Computed values

* TaRhGe in F-43m: PET-OMat-S (machine-learned potential) longitudinal speed of sound in a polycrystal 4.988 km/s, transverse speed of sound in a polycrystal 2.258 km/s, elastic Debye temperature 290.3 K
* Pd4Ag4AlGa in Cmmm: DFT-r2SCAN longitudinal speed of sound in a polycrystal 4.380 km/s, transverse speed of sound in a polycrystal 2.123 km/s, elastic Debye temperature 284.6 K
* Cu2ZnI2Cl2 in Cmm2: DFT-PBEsol longitudinal speed of sound in a polycrystal 3.134 km/s, transverse speed of sound in a polycrystal 1.643 km/s, elastic Debye temperature 186.2 K
* Zn4SiGeO8 in F-43m: DFT-PBEsol longitudinal speed of sound in a polycrystal 7.038 km/s, transverse speed of sound in a polycrystal 3.485 km/s, elastic Debye temperature 540.6 K
* HfCo3B in Pm-3m: DFT-HSE06 longitudinal speed of sound in a polycrystal 6.100 km/s, transverse speed of sound in a polycrystal 3.351 km/s, elastic Debye temperature 499.9 K
* Sr2CdH6 in Fm-3m: PET-OMAD-S (machine-learned potential) longitudinal speed of sound in a polycrystal 4.090 km/s, transverse speed of sound in a polycrystal 2.396 km/s, elastic Debye temperature 341.4 K
* LaYP2 in P4/mmm: DFT-r2SCAN longitudinal speed of sound in a polycrystal 5.710 km/s, transverse speed of sound in a polycrystal 3.393 km/s, elastic Debye temperature 380.0 K
* Ba2ScTiO6 in Fm-3m: SevenNet-l3i5 (machine-learned potential) longitudinal speed of sound in a polycrystal 6.573 km/s, transverse speed of sound in a polycrystal 3.605 km/s, elastic Debye temperature 496.5 K